Calculated properties

r²SCAN run on added Ta atom in a-Ni₅₅W₄₅, relaxed from the largest voids, mean over sites (remark: this method missed its lab check; a learned potential made the glass; single hops understate the barrier to diffusion) finished: lowest barrier for a single hop = 2.55 eV
PBEsol on r2SCAN geometries run on added Ga atom in a-TaB₂, relaxed from the largest voids, mean over sites (remark: the same calculation in r2SCAN missed its lab check; a learned potential made the glass; other atoms move most in some hops; single hops understate the barrier to diffusion) finished: lowest barrier for a single hop = 2.53 eV
PBEsol on r2SCAN geometries run on added Ru atom in a-Ru₅₀Ti₅₀, relaxed from the largest voids, mean over sites (remark: the same calculation in r2SCAN missed its lab check; a learned potential made the glass; the glass settled further at some sites; some hops end in hardly any well; single hops understate the barrier to diffusion) finished: lowest barrier for a single hop = 1.13 eV
r²SCAN run on added Li atom in a-Cu₅₀Zr₅₀, relaxed from the largest voids, mean over sites (remark: this method missed its lab check; a learned potential made the glass; single hops understate the barrier to diffusion) finished: lowest barrier for a single hop = 0.70 eV
r²SCAN run on added In atom in a-Ti₄₇N₃₃O₂₀, relaxed from the largest voids, mean over sites (remark: this method missed its lab check; a learned potential made the glass; the glass settled further at some sites; a lower path may be missing; single hops understate the barrier to diffusion) finished: lowest barrier for a single hop = 1.74 eV, saddle-point energy of the lowest-barrier hop relative to bulk In = 3.25 eV
PBEsol on r2SCAN geometries run on added Mo atom in a-W₂N, relaxed from the largest voids, mean over sites (remark: the same calculation in r2SCAN missed its lab check; a learned potential made the glass; some hops end in hardly any well; single hops understate the barrier to diffusion) finished: lowest barrier for a single hop = 1.08 eV
RPBE on r2SCAN geometries run on amorphous Ti₃₈B₂₅N₃₇ with one added V atom, relaxed from the largest voids, mean over sites (remark: the same calculation in r2SCAN missed its lab check; a learned potential made the glass; the glass settled further at some sites; single hops understate the barrier to diffusion) finished: lowest barrier for a single hop = 1.91 eV, saddle-point energy of the lowest-barrier hop relative to bulk V = 1.44 eV
RPBE on r2SCAN geometries run on added Ge atom in a-W₆₄B₂₀N₁₆, relaxed from the largest voids, mean over sites (remark: the same calculation in r2SCAN missed its lab check; a learned potential made the glass; a lower path may be missing; the glass settled further at some sites; single hops understate the barrier to diffusion) finished: lowest barrier for a single hop = 1.64 eV, saddle-point energy of the lowest-barrier hop relative to bulk Ge = 2.61 eV
PBEsol on r2SCAN geometries run on added Ge atom in a-ZrB₂, relaxed from the largest voids, mean over sites (remark: the same calculation in r2SCAN missed its lab check; a learned potential made the glass; single hops understate the barrier to diffusion) finished: lowest barrier for a single hop = 1.93 eV, saddle-point energy of the lowest-barrier hop relative to bulk Ge = 2.58 eV
r²SCAN run on added Zn atom in a-Ru₅₀Ti₅₀, relaxed from the largest voids, mean over sites (remark: this method missed its lab check; a learned potential made the glass; some hops don't start from their lowest state; single hops understate the barrier to diffusion) finished: lowest barrier for a single hop = 1.00 eV
PBEsol on r2SCAN geometries run on added K atom in a-Ru₅₀Ti₅₀, relaxed from the largest voids, mean over sites (remark: the same calculation in r2SCAN missed its lab check; a learned potential made the glass; the glass settled further at some sites; single hops understate the barrier to diffusion) finished: lowest barrier for a single hop = 1.04 eV
RPBE on r2SCAN geometries run on added Ga atom in a-Pd₈₀Si₂₀, relaxed from the largest voids, mean over sites (remark: the same calculation in r2SCAN missed its lab check; a learned potential made the glass; other atoms move most in some hops; single hops understate the barrier to diffusion) finished: lowest barrier for a single hop = 0.75 eV